DFT results

In3GaN4 in P-4m2, no. 115, neutral In-site vacancy (site 1 of 2), supercell size: 32 atoms; GAM; total magnetic moment per cell: 3.001 μB; highest spin magnetic moment among all atomic sites: 0.605 μB
HP-clinoenstatite magnesium metasilicate, Fe replacing Si, doped with 12.5% iron; DFT-PBEsol; total magnetic moment per cell: 4 μB; highest spin magnetic moment among all atomic sites: 2.809 μB
wolframite-type scandium tantalate in P2/c, no. 13, K replacing Sc, 1 out of 8; LDA+U; total magnetic moment per cell: 2 μB; highest spin magnetic moment among all atomic sites: 0.428 μB
CaIn2Te4 in Cccm, no. 66, Bi replacing Te (site 2 of 2), 1 out of 16; DFT-r2SCAN; total magnetic moment per cell: 1 μB; highest spin magnetic moment among all atomic sites: 0.353 μB
GeSe2 (germanium diselenide) in Fdd2, no. 43, Sc replacing Ge (site 1 of 2), 1 out of 12; DFT (LDA) (remark: doubtful); total magnetic moment per cell: 0.187 μB; highest spin magnetic moment among all atomic sites: 0.021 μB
Al5B20C2N23 in P1, no. 1, pair in the far arrangement; MS-PBEl (remark: doubtful: the moment doesn't fit the electron count, so bands are partly filled on this k-mesh); total magnetic moment per cell: 1.031 μB; highest spin magnetic moment among all atomic sites: 0.299 μB
MgCd6ZnSe8 in I-4m2, no. 119, neutral Cd-site vacancy, supercell size: 32 atoms; DFT-PBEsol (remark: doubtful: the moment doesn't fit the electron count, so bands are partly filled on this k-mesh); total magnetic moment per cell: 0.744 μB; highest spin magnetic moment among all atomic sites: 0.110 μB
Sr3Bi2 (tristrontium dibismuthide) in R-3, no. 148, Te replacing Bi, doped with 8.33% tellurium; DFT-r2SCAN; total magnetic moment per cell: 0.993 μB; highest spin magnetic moment among all atomic sites: 0.047 μB
Rb3KH4 in Pm-3m, neutral H vacancy (next to 6 Rb), 32-atom cell; DFT (LDA); total magnetic moment per cell: 1 μB; highest spin magnetic moment among all atomic sites: 0.014 μB
cubic magnesium silicide, neutral Mg on the Si site, supercell size: 48 atoms; WC (remark: doubtful); total magnetic moment per cell: 0.000 μB
RaCa2Sb2 in P-3m1, no. 164, S replacing Sb, 1 out of 12; DFT-r2SCAN (remark: doubtful); total magnetic moment per cell: 0.298 μB; highest spin magnetic moment among all atomic sites: 0.010 μB
α-nickel molybdate, Ta replacing Mo (site 1 of 2), 1 out of 4; DFT-r2SCAN; total magnetic moment per cell: 7 μB; highest spin magnetic moment among all atomic sites: 1.640 μB
ScIn4GaN6 in Cm, no. 8, neutral In-site vacancy (site 3 of 4), supercell size: 36 atoms; DFT (LDA); total magnetic moment per cell: 3 μB; highest spin magnetic moment among all atomic sites: 0.786 μB
orthorhombic calcium metagermanate perovskite, vanadium replacing Ge, 1 out of 8; DFT-PBEsol; total magnetic moment per cell: 1 μB; highest spin magnetic moment among all atomic sites: 0.783 μB
Ga2Al3P5 in I-4m2, no. 119, Ge replacing P (site 1 of 3), 1 out of 25; optB88-vdW (remark: doubtful); total magnetic moment per cell: 0.115 μB; highest spin magnetic moment among all atomic sites: 0.029 μB
AgCoF4 in P2/m, no. 10, Zn replacing Co, 1 out of 4; DFT-r2SCAN; total magnetic moment per cell: 3 μB; highest spin magnetic moment among all atomic sites: 3.172 μB
SrBi2O4 in C2/m, no. 12, P replacing O (site 2 of 4), 1 out of 16; TASK; total magnetic moment per cell: 0.999 μB; highest spin magnetic moment among all atomic sites: 0.390 μB
huntite-type LaFe3B4O12, S replacing O (site 3 of 3), doped with 4.17% sulfur; DFT-r2SCAN (remark: not the ground state); total magnetic moment per cell: 30 μB; highest spin magnetic moment among all atomic sites: 4.092 μB
RbK2IrH6 in Fm-3m, no. 225, neutral H-site vacancy, supercell size: 30 atoms; mBJ; total magnetic moment per cell: 1 μB; highest spin magnetic moment among all atomic sites: 0.318 μB
CsK4CuO2Se in P4/mmm, no. 123, Cd replacing Cu, 1 out of 4; PBEsol+U (remark: doubtful: the moment doesn't fit the electron count, so bands are partly filled on this k-mesh); total magnetic moment per cell: 0.750 μB; highest spin magnetic moment among all atomic sites: 0.152 μB
Mg2CdZnO4 in I-42m, no. 121, Cu replacing Cd, 1 out of 8; DFT-PBEsol; total magnetic moment per cell: 1 μB; highest spin magnetic moment among all atomic sites: 0.576 μB
thortveitite-type scandium pyrogermanate in C2/m, no. 12, Li replacing Ge, doped with 25% lithium; SCAN; total magnetic moment per cell: 3 μB; highest spin magnetic moment among all atomic sites: 0.655 μB
YbMnSb2 in P4/nmm, no. 129, Mo replacing Mn, 1 out of 8; DFT-PBEsol (remark: doubtful: the moment doesn't fit the electron count, so bands are partly filled on this k-mesh); total magnetic moment per cell: 1.427 μB; highest spin magnetic moment among all atomic sites: 3.368 μB
In7GaSe6S2 in P3m1, no. 156, Cd replacing In (site 2 of 7), 1 out of 21; r²SCAN+D3(BJ) (remark: doubtful: the moment doesn't fit the electron count, so bands are partly filled on this k-mesh); total magnetic moment per cell: 0.565 μB; highest spin magnetic moment among all atomic sites: 0.058 μB